Computed values

compound  space group  method  result
SrPt$_{3}$P  P4mm, #99  DFT (PBEsol)  elastic constant C33 253.7 GPa; elastic constant C44 67.92 GPa; Drude plasma energy (mean over directions) 4.675 eV; Drude plasma energy (in the basal plane) 4.130 eV; Drude plasma energy (along c) 5.608 eV; resistivity times mean free path, ρλ (mean over directions) 12.30 10⁻¹⁶ Ω m²
ZnPbAs$_{2}$  R3m, #160  DFT (PBEsol)  elastic constant C33 95.58 GPa; elastic constant C44 16.97 GPa; Poisson's ratio (Hill average) 0.314; longitudinal speed of sound in a polycrystal 3.525 km/s; transverse speed of sound in a polycrystal 1.835 km/s; elastic Debye temperature 206.0 K
Y$_{3}$PtZn$_{2}$  P$\bar{3}$m1, #164  DFT (PBEsol)  elastic constant C33 143.8 GPa; elastic constant C44 34.27 GPa; Drude plasma energy (mean over directions) 3.623 eV; Drude plasma energy (in the basal plane) 3.841 eV; Drude plasma energy (along c) 3.143 eV; resistivity times mean free path, ρλ (mean over directions) 17.44 10⁻¹⁶ Ω m²
SrSn$_{2}$  P$\bar{3}$m1, #164  r2SCAN meta-GGA  elastic constant C33 47.25 GPa; elastic constant C44 27.75 GPa; Poisson's ratio (Hill average) 0.266; longitudinal speed of sound in a polycrystal 3.512 km/s; transverse speed of sound in a polycrystal 1.983 km/s; elastic Debye temperature 204.4 K
TaSiGe  P4/nmm, #129  DFT (PBEsol)  elastic constant C33 339.6 GPa; elastic constant C44 144.3 GPa; Poisson's ratio (Hill average) 0.225; longitudinal speed of sound in a polycrystal 5.759 km/s; transverse speed of sound in a polycrystal 3.430 km/s; elastic Debye temperature 449.9 K
BaCdGa  P6$_{3}$/mmc, #194  DFT (PBEsol)  elastic constant C33 27.62 GPa; elastic constant C44 18.96 GPa; Poisson's ratio (Hill average) 0.268; longitudinal speed of sound in a polycrystal 3.005 km/s; transverse speed of sound in a polycrystal 1.691 km/s; elastic Debye temperature 182.2 K
RbK₂Cu₃As₂  R-3m  DFT (PBEsol)  elastic constant C33 49.33 GPa; elastic constant C44 18.55 GPa; Poisson's ratio (Hill average) 0.274; longitudinal speed of sound in a polycrystal 3.300 km/s; transverse speed of sound in a polycrystal 1.840 km/s; elastic Debye temperature 210.4 K
InAlO3  R32  DFT (PBEsol)  elastic constant C33 294.8 GPa; elastic constant C44 82.25 GPa; Poisson's ratio (Hill average) 0.306; longitudinal speed of sound in a polycrystal 7.330 km/s; transverse speed of sound in a polycrystal 3.876 km/s; elastic Debye temperature 587.7 K